Crystal  Symmetry  Case  Method  Remark  V/N [A^3/atom]
Al<sub>2</sub>NP  No. 8  -2% uniaxial strain along [100]  DFT-r2SCAN  -  14.5
Co<sub>2</sub>Ni<sub>2</sub>GeTi  No. 99  -  MACE-MPA-0 (machine-learned potential)  doubtful: it relaxed to a cell whose proportions differ from the given one's by over 8%  12.6
Hg3Zn4Se7  R3  -  DFT-r2SCAN  -  25.4
ordered SrS<sub>0.5</sub>Se<sub>0.5</sub>  No. 166  -  PET-OMAD-S (machine-learned potential)  -  28.2